Simulation summary

At the HSE06 on r2SCAN geometries level, a Zn atom (bonded to 4 O at 1.91 to 2.09 Å) in amorphous phase of In-Ga-Zn-O with 1:1:2 cation stoichiometry (defect-free, quenched sample 3) (remark: such values missed their lab check; a learned potential made the glass) shows a quadrupole coupling C_Q of ⁶⁷Zn of -23.4 MHz.

According to LAK on r2SCAN geometries, a Zn atom (bonded to 4 O; 2.98 Å from the defect) at an O vacancy (charge 0; the missing O was bonded to 1 In and 1 Ga; nearest metals Ga at 1.6 Å, In at 1.7 Å, Ga at 2.8 Å, Zn at 3.0 Å and Ga at 3.7 Å) in amorphous In-Ga-Zn oxide (In:Ga:Zn = 1:4:1) (remark: such values missed their lab check; a learned potential made the glass) has a quadrupole coupling C_Q of ⁶⁷Zn of 14.6 MHz.